Computed values

## Au2CuO4 (space group I4_1/a, #88)
hybrid DFT (HSE06) results
ΔEf: -0.13 eV/atom

## α-VO(SO4) (space group P4/n)
r2SCAN+U results
K0: 56 GPa

## PbCaSrSe3 (space group I4mm, #107), temperature: 300
r2SCAN+rVV10 results
κL,c(300 K) from DFT (r2SCAN) + phonon BTE: 1.90 W m⁻¹ K⁻¹

## AlCo2Pr2(100) slab (space group C2/c, #15)
DFT (r2SCAN) results
work function: 2.65 eV

## NiCaO3 (space group Cmcm, #63)
r2SCAN, quasi-harmonic to first order results
r²SCAN orientation-averaged coefficient of linear thermal expansion at 300 K: 8.3 ppm/K
average linear thermal expansion coefficient from 300 to 1000 K calculated with r2SCAN: 10.2 ppm/K
mode-averaged Grüneisen parameter at 300 K calculated with the r²SCAN functional: 1.37
constant-volume thermal pressure coefficient at 300 K from the r2SCAN functional: 4.22 MPa/K

## CaO2 (space group Immm, #71)
HSE06, on the structure from r2SCAN results
ε∞ (HSE06): 2.91

## Ag3Ge2Si3P6(321) slab (space group I-43m, #217)
r2SCAN+rVV10 results
remark: may be polar
specific surface energy: 1.26 J m-2

## PbTl4Te3 (space group I4/mcm, #140)
r2SCAN+rVV10 results
total magnetic moment per atom: 0.00 μB/atom

## SrLa2O4 (space group I-42d)
DFT (r2SCAN) results
ion-clamped dielectric constant: 4.55
lowest optical phonon frequency at Γ: 70 cm⁻¹
maximum zone-center phonon frequency with LO-TO splitting: 525 cm⁻¹
mean infrared-active phonon frequency: 153 cm⁻¹

## LiGa4As3Te2 (space group I-4m2), bands: hse06, direction: fastest, kelvin: 300, field: 100, length: 50
ensemble Monte Carlo (on r2SCAN's valleys corrected by HSE06) results
electron vd,max: 1.10 10⁷ cm/s
field required for 90% of maximum electron velocity: 6.1 kV/cm
electron drift velocity reduction from E_peak to 2E_peak: 16 %
electron drift velocity at 100 kV/cm: 0.76 10⁷ cm/s
electron ⟨E⟩ at 100 kV/cm: 0.581 eV
average electron velocity over the first 50 nm at 100 kV/cm: 3.06 10⁷ cm/s

## PdAg2O3 (space group P6_3cm, #185)
AMSET without the carriers' screening of phonons (r2SCAN's bands fitted to HSE06's, with spin-orbit coupling) results
electron mobility at 900 K (AMSET): 33 cm² V⁻¹ s⁻¹
(S²σ)_max (n-type, T = 900 K, AMSET): 35.2 μW/(cm K²)
S (AMSET, ne = 10¹⁹ cm⁻³, T = 900 K): -452 μV/K
ZT at optimal n-type doping (T = 900 K, assumed κL): 1.47
AMSET electron mobility along the second-best axis at 900 K: 30 cm² V⁻¹ s⁻¹
intrinsic electron–polar-phonon scattering rate at 900 K: 60.1 per ps

## ScBiS3 (space group R3m, #160)
hybrid DFT (HSE06) results
theoretical lowest direct bandgap: 2.25 eV

## AlCoFe14 (space group Cmmm, #65)
DFT (r2SCAN) results
ΔEf: -0.07 eV/atom

## Sb4TeSe5 (space group P21), gap: HSE06
r2SCAN+rVV10 with the gap of HSE06, with independent particles results
absorber thickness for OD = 3 at λ = 193 nm: 54 nm
film refractive index at 193 nm: 1.18
k_film(193 nm): 2.07

## WO3 (space group R-3c, #167)
DFT (r2SCAN) results
ΔEf: -2.25 eV/atom
lab value: WO3 (P21/c): formation enthalpy -200 kcal/mol

## HgGaAlSiAs4 (space group Pc)
hybrid DFT (HSE06) results
aa component of the lattice thermal conductivity tensor at 300 K (phonon Boltzmann equation, DFT-HSE06): 7.31 W m⁻¹ K⁻¹
lattice contribution to the thermal conductivity along b at 300 K (Boltzmann transport, HSE06 hybrid functional): 6.17 W m⁻¹ K⁻¹
κL along c at 300 K (HSE06, phonon BTE): 5.57 W m⁻¹ K⁻¹
phonon mean free path at 50% cumulative lattice thermal conductivity at 300 K (BTE, HSE06): 360.9 nm
directionally averaged lattice thermal conductivity κL of the isotopically pure crystal at 300 K from the HSE06 phonon BTE: 6.39 W m⁻¹ K⁻¹
four-phonon scattering fraction for heat-carrying phonons at 300 K (BTE, HSE06): 14.6 %

## Co3Ge2 (space group Pnma)
DFT (r2SCAN) results
Δω = ω(compressed) − ω0 of the highest Raman-active mode at 1% linear compression: 18.9 cm⁻¹

## Zn5Ga5SbAs4S5 (space group Pmm2)
DFT (r2SCAN) results
ΔEf: -0.65 eV/atom

## MgNaRbBr3Cl (space group Pmc2_1, #26), temperature: 300
Boltzmann equation in PET-MAD, on a structure that the potential relaxed and DFT didn't results
relative coherence contribution to the lattice thermal conductivity at 300 K (BTE, machine-learned potential): 33.00 %
4ph share of the total scattering rate of heat-carrying phonons at 300 K (phonon BTE with an ML potential): 8.7 %
Λ50 at 300 K (phonon BTE, MLIP): 6.2 nm
lattice thermal conductivity along the a axis at 300 K from the Boltzmann transport equation with a machine learning interatomic potential: 1.08 W m⁻¹ K⁻¹
phononic thermal conductivity κph parallel to the crystallographic b axis at 300 K from the BTE with a machine learning potential (MLP): 0.47 W m⁻¹ K⁻¹
lattice thermal conductivity along the c axis at 300 K (BTE, MLIP): 0.46 W m⁻¹ K⁻¹

## B2 LuIr (space group Pm-3m)
DFT (r2SCAN) results
density ρ: 16.43 g/cm^3
energy above the convex hull of competing phases: -99 meV/atom
cohesive energy (E_coh): 6.74 eV/atom
N(EF): 0.31 per eV per atom

## MgLiSi3As5 (space group Pna2_1, #33)
DFT (r2SCAN) results
average volume per atom: 22.4 Å³/atom

## W2O3 (space group R-3c, #167)
r2SCAN+U results
ΔEf: -1.40 eV/atom

## Ag2AlBO4 (space group I-4)
derived from AMSET without the carriers' screening of phonons (r2SCAN's bands fitted to HSE06's, with spin-orbit coupling), and from the phonons' Boltzmann equation (r2SCAN) results
ZT_max (n-type, T = 900 K, κph scaled from 300 K): 0.23

## GeBrCl2 (space group C2/c, #15)
r2SCAN+rVV10 results
total magnetic moment per atom: 0.00 μB/atom